Within PBEsol, a neutral aluminum-on-nickel antisite defect in AlCu2Ni [I-4m2] (cell size N_atoms = 32) is found to have a mean density of states in a window of roughly ±0.4 eV centred on EF of 0.403 states/eV per atom. Within PBEsol, BrCl3CsH2Rb [C2] is found to have a bulk elastic modulus of 13 GPa. The (11-20) surface of RbScS2 [R-3m] (5.7 Å film) was studied in TASK, where its electron affinity (EA) equals 1.74 eV. Within r2SCAN, the (11-20) surface of Cr2AlC [R-3m] (7.0 Å film) is found to have a total magnetic moment per atom of 1.01 μB per atom.